Calculated properties

monoclinic HfO2(001) between Ti3AlC(001) electrodes, O atom (bonded to 3 Hf at 2.01 to 2.12 Å; 2.6 Å from the defect's centre; 3.5 Å into the monoclinic HfO2(001) from the electrode's outer plane) at interstitial O (1.9 Å into the monoclinic HfO2(001) from the electrode's outer plane) in a stack | LAK ΔSCF on r2SCAN geometries (remark: atoms' shifts narrowly missed their lab check; one small model of the interface; the stack's own moments are left out; the oxide's binding energies are probably too high) | core-level O 1s binding energy (from the Fermi level, calibrated to one measured line): 531.22 eV
β-Ga2O3 (010) surface without adsorbates, surface O atom (bonded to Ga, and to Ti of the adsorbate; 0.8 Å above the adsorbate-free surface's top heavy atom) beside the adsorbed product of the step TiCl4 → TiCl3* + Cl*, coverage 0.73 × 10¹⁴ cm⁻² | PBEsol ΔSCF on r2SCAN+rVV10 geometries (remark: its lab check passed, but had no case like this; the surface is metastable, as it has a lower form; the product may have lower forms) | core-level O 1s binding energy (from the vacuum level of the adsorbate-free surface, calibrated to one measured line): 536.81 eV | core-level O 1s binding-energy shift (relative to the substrate's own line): 0.39 eV
clean monoclinic HfO2(001) slab, surface O atom (bonded to 2 Hf; 0.2 Å below the adsorbate-free surface's top heavy atom) beside intact adsorbed Hf(NMe2)4, coverage 0.95 × 10¹⁴ cm⁻² | HSE06 ΔSCF on r2SCAN+rVV10 geometries (remark: its lab check passed, but had no case like this; the surface is metastable, as it has a lower form; partly dissociated, with a bond stretched by over 18%; includes a rearrangement of the slab) | core-level O 1s binding energy (from the vacuum level of the adsorbate-free surface, calibrated to one measured line): 534.95 eV | core-level O 1s binding-energy shift (relative to the substrate's own line): -1.09 eV
amorphous SiO2 between W(110) electrodes with 1.8 more O per nm², O atom (bonded to 1 Si at 1.58 Å and 1 Al at 1.74 Å with an angle of 142°; bonded to the added Al; 3.6 Å into the amorphous SiO2 from the electrode's outer plane) at Al on Si's site (3.0 Å into the amorphous SiO2 from the electrode's outer plane) in a stack | r2SCAN ΔSCF (remark: atoms' shifts narrowly missed their lab check; one small model of the interface; the stack has a lower, rebuilt form; includes a wider rearrangement of the stack; the oxide's binding energies are probably too high) | core-level O 1s binding energy (from the Fermi level, calibrated to one measured line): 531.53 eV
amorphous InGaZnO4 bearing 6.9 OH groups per square nanometer, surface O atom (bonded to Ga and In, and to Sn of the adsorbate; 0.4 Å below the adsorbate-free surface's top heavy atom) beside the adsorbed product of the step O-Sn(iPr)(NMe2)2* + H2O → O-Sn(iPr)(NMe2)(OH)* + HNMe2 (earlier: Sn(iPr)(NMe2)3 binds at O-H and loses NMe2 as HNMe2), coverage 0.86 × 10¹⁴ cm⁻² | HSE06 ΔSCF on r2SCAN+rVV10 geometries (remark: its lab check passed, but had no case like this; one small patch, and a learned potential made the glass; the surface is metastable, as it has a lower form; the product may have lower forms) | core-level O 1s binding energy (from the vacuum level of the adsorbate-free surface, calibrated to one measured line): 534.87 eV | core-level O 1s binding-energy shift (relative to the substrate's own line): 0.33 eV
α-cristobalite SiO2(101) surface with 2.4 OSi(CH3)3 and 2.4 OH groups per nm², surface O atom (bonded to H and Si, and to Si of the adsorbate; 3.2 Å below the adsorbate-free surface's top heavy atom) beside intact adsorbed SiF2, coverage 0.61 × 10¹⁴ cm⁻² | PBEsol ΔSCF on r2SCAN+rVV10 geometries (remark: its lab check passed, but had no case like this; one of several forms of this termination; at best metastable, as a reacted form is lower) | core-level O 1s binding energy (from the vacuum level of the adsorbate-free surface, calibrated to one measured line): 538.83 eV | core-level O 1s binding-energy shift (relative to the substrate's own line): 1.61 eV
amorphous Al2O3 bearing 7.2 OH groups per square nanometer, surface O atom (bonded to H and 2 Al; donating an H bond to O; 2.5 Å below the adsorbate-free surface's top heavy atom) beside the adsorbed product of the step O-H* + TiCl4 → O-TiCl3* + HCl, coverage 0.90 × 10¹⁴ cm⁻² | PBEsol ΔSCF on r2SCAN+rVV10 geometries (remark: its lab check passed, but had no case like this; one small patch, and a learned potential made the glass; the surface is metastable, as it has a lower form; the product may have lower forms) | core-level O 1s binding energy (from the vacuum level of the adsorbate-free surface, calibrated to one measured line): 537.59 eV | core-level O 1s binding-energy shift (relative to the substrate's own line): 1.55 eV
bare monoclinic ZrO2(-111), surface O atom (bonded to 3 Zr, and to Cl of the adsorbate; 0.5 Å below the adsorbate-free surface's top heavy atom) beside intact adsorbed ClF3, coverage 0.75 per nm² | r2SCAN ΔSCF on r2SCAN+rVV10 geometries (remark: its lab check passed, but had no case like this; at best metastable, as a reacted form is lower) | core-level O 1s binding energy (from the vacuum level of the adsorbate-free surface, calibrated to one measured line): 535.97 eV | core-level O 1s binding-energy shift (relative to the substrate's own line): 0.82 eV | initial-state part of the O 1s shift (relative to the substrate's own line): 0.90 eV | final-state (screening) part of the O 1s shift (relative to the substrate's own line): -0.08 eV
hydroxylated hexagonal La2O3(0001) surface at a coverage of 10.0 OH nm⁻², surface O atom (bonded to H and 3 La, and to Mo of the adsorbate; donating an H bond to Cl; 0.1 Å below the adsorbate-free surface's top heavy atom) beside intact adsorbed MoO2Cl2, coverage 0.83 × 10¹⁴ cm⁻² | PBEsol ΔSCF on r2SCAN+rVV10 geometries (remark: its lab check passed, but had no case like this; one of several forms of this termination; the surface is metastable, as it has a lower form; partly dissociated, with a bond stretched by over 18%; a bond of the surface opens; a little less sure, as it converged slowly) | core-level O 1s binding energy (from the vacuum level of the adsorbate-free surface, calibrated to one measured line): 534.54 eV
(2×2) phase of fcc-site O on Ir(111) at 1/4 ML coverage, O atom (bonded to Mo, and to Ir of the surface) of intact adsorbed MoOCl4, coverage 0.98 × 10¹⁴ cm⁻² | PBEsol ΔSCF on r2SCAN+rVV10 geometries (remark: its lab check passed, but had no case like this; at best metastable, as a reacted form is lower) | core-level O 1s binding energy (from the Fermi level, calibrated to one measured line): 530.49 eV
In2O3(111) (bixbyite, hydroxylated, bridging OH: 3.4 nm⁻²), surface O atom (bonded to 2 H and In; donating 2 H bonds to O; 0.7 Å above the adsorbate-free surface's top heavy atom) beside reacted hexafluoroacetylacetone (enol) (split into C5HF6O2 (on In) and H (on O)), coverage 0.56 × 10¹⁴ cm⁻² | r2SCAN ΔSCF on r2SCAN+rVV10 geometries (remark: its lab check passed, but had no case like this; other products may be lower) | core-level O 1s binding energy (from the vacuum level of the adsorbate-free surface, calibrated to one measured line): 538.15 eV | core-level O 1s binding-energy shift (relative to the substrate's own line): 4.28 eV | initial-state part of the O 1s shift (relative to the substrate's own line): 2.12 eV | final-state (screening) part of the O 1s shift (relative to the substrate's own line): 2.16 eV
GaN(10-10), with one F on each top Ga and one H on each top N, O atom (in Cl2MoO2; bonded to Mo, and to Ga of the surface) of reacted MoO2Cl2 (turned into Cl2FMoO2 (with F from the slab, on F and Ga)), coverage 1.01 × 10¹⁴ cm⁻² | r2SCAN ΔSCF on r2SCAN+rVV10 geometries (remark: its lab check passed, but had no case like this; other products may be lower) | core-level O 1s binding energy (from the vacuum level of the adsorbate-free surface, calibrated to one measured line): 537.02 eV